With LDA, we obtain for orthorhombic SbB3N4 [Pmm2, no. 25] (on the lattice of AlB3N4) a N(E) within ~0.2 eV of E_F of 0.361 states/eV per atom.
Calculations on trigonal ZrMoS3Te [P3m1, no. 156] with LDA yield a N(E) within ~0.2 eV of E_F of 0.623 states/eV per atom.
Calculations on half-Heusler MgCuBi with PBEsol yield a N(E) within ~0.2 eV of E_F of 0.195 states/eV per atom, a mean Fermi speed of 7.737 10⁵ m/s, a Hill-averaged shear modulus G_H of 32.65 GPa, a Hill-averaged Young's modulus of 83.85 GPa, an elastic constant C11 of 100.5 GPa and an elastic constant C12 of 46.89 GPa.
Calculations on Hf5C2N3 [I4/mmm] (+2.4% uniaxial strain along [001], other dimensions held) with PBEsol yield a N(E) within ~0.2 eV of E_F of 0.242 states/eV per atom, a strain energy per atom of 11.48 meV/atom and an axial stress under uniaxial loading (tensile positive) of 12.68 GPa.